When Cs2Se5 [P212121] is calculated with r²SCAN+rVV10, the elastic stiffness C11 is 24.4 GPa, the elastic stiffness C12 is 8.4 GPa, the elastic stiffness C13 is 8.5 GPa, the elastic stiffness C22 is 29.9 GPa, the elastic stiffness C23 is 7.0 GPa and the elastic stiffness C33 is 24.6 GPa.
When Nb₁₄VPt [P4/mmm] is calculated with r²SCAN, the DOS at EF with SOC is 0.89 per eV per atom and the cohesive energy per atom with spin-orbit coupling (SOC) is 6.29 eV atom⁻¹.
When BaIr₂Zn₃ [Cmcm] is calculated with r²SCAN, the elastic stiffness C11 is 119 GPa, the elastic stiffness C12 is 65.1 GPa, the elastic stiffness C13 is 60.2 GPa, the elastic stiffness C22 is 152 GPa, the elastic stiffness C23 is 104 GPa and the elastic stiffness C33 is 155 GPa.
We ran r²SCAN on GaSbO₃ [Pcca] and found that its EFG tensor eigenvalue Vzz for Ga is -3.60 ×10²¹ V/m², its ηQ(Ga) is 0.46, its size of the Ga NMR quadrupolar coupling CQ is 14.9 MHz, its highest nuclear quadrupole resonance frequency of gallium is 7.71 MHz, its EFG tensor eigenvalue Vzz for Sb is -34.9 ×10²¹ V/m² and its ηQ(Sb) is 0.31.
We ran r²SCAN on Ni₃AuC [Pm3̄m] and found that its compression modulus is 222 GPa.
We ran r²SCAN on Zr3GeP [Cmcm] and found that its compression modulus is 125 GPa.
When ordered Rb₀.₃₇₅K₀.₅Na₀.₁₂₅Br [R3̄m] is calculated with HSE, the computed electronic band gap Eg with SOC included is 5.29 eV.
When SrCoAl6 [P4/mmm] is calculated with r²SCAN, the spectral reflectance R(λ) at 450 nm is 53 %, the spectral reflectance R(λ) at 550 nm is 54 %, the spectral reflectance R(λ) at 633 nm is 50 % and the spectral reflectance R(λ) at 650 nm is 48 %.